monoclinic Cl5O6Si2Tb3 in C2/m, no. 12 by DFT-r2SCAN (remark: has imaginary modes) => lowest phonon frequency ω_min (imaginary shown as negative) -113 1/cm, high-frequency edge of the phonon DOS 1152 1/cm, frequency of the highest longitudinal optical (LO) mode at the Γ point 1152 1/cm
cubic AuO6ScSr2 in Fm-3m, no. 225 by DFT-r2SCAN (remark: has imaginary modes) => lowest phonon frequency ω_min (imaginary shown as negative) -143 1/cm, high-frequency edge of the phonon DOS 819 1/cm
hexagonal K3P in P6_3/mmc, no. 194 by r2SCAN+rVV10 (remark: has imaginary modes) => lowest phonon frequency ω_min (imaginary shown as negative) -21 1/cm, high-frequency edge of the phonon DOS 210 1/cm, frequency of the highest longitudinal optical (LO) mode at the Γ point 210 1/cm
Ca6AlN5 in P63/mcm by DFT-r2SCAN (remark: has imaginary modes) => lowest phonon frequency ω_min (imaginary shown as negative) -15 1/cm, high-frequency edge of the phonon DOS 829 1/cm, frequency of the highest longitudinal optical (LO) mode at the Γ point 829 1/cm
SrSn3O4 in P-62c by DFT-r2SCAN (remark: has imaginary modes) => lowest phonon frequency ω_min (imaginary shown as negative) -97 1/cm, high-frequency edge of the phonon DOS 651 1/cm
monoclinic Ag3Mg2O6Ru in C2/m, no. 12 by DFT-r2SCAN (remark: has imaginary modes) => lowest phonon frequency ω_min (imaginary shown as negative) -80 1/cm, high-frequency edge of the phonon DOS 626 1/cm
tetragonal AgDySe2 in I4_1md, no. 109 by DFT-r2SCAN (remark: has imaginary modes) => lowest phonon frequency ω_min (imaginary shown as negative) -51 1/cm, high-frequency edge of the phonon DOS 218 1/cm, frequency of the highest longitudinal optical (LO) mode at the Γ point 218 1/cm
monoclinic AgF10Hg4 in C2/m, no. 12 by DFT-r2SCAN (remark: has imaginary modes) => lowest phonon frequency ω_min (imaginary shown as negative) -129 1/cm, high-frequency edge of the phonon DOS 466 1/cm, frequency of the highest longitudinal optical (LO) mode at the Γ point 466 1/cm
orthorhombic ordered W0.5Mo0.5S2 in Cmm2, no. 35 by r2SCAN+rVV10 (remark: has imaginary modes) => lowest phonon frequency ω_min (imaginary shown as negative) -19 1/cm, high-frequency edge of the phonon DOS 463 1/cm
monoclinic F8O2SrV2 in C2/m, no. 12 by r2SCAN+rVV10 (remark: has imaginary modes) => lowest phonon frequency ω_min (imaginary shown as negative) -48 1/cm, high-frequency edge of the phonon DOS 1138 1/cm, frequency of the highest longitudinal optical (LO) mode at the Γ point 1138 1/cm
orthorhombic BiO8RuY2 in Cmmm, no. 65 by DFT-r2SCAN (remark: has imaginary modes) => lowest phonon frequency ω_min (imaginary shown as negative) -211 1/cm
orthorhombic Cu2O in Imma, no. 74 by DFT-r2SCAN (remark: has imaginary modes) => lowest phonon frequency ω_min (imaginary shown as negative) -24 1/cm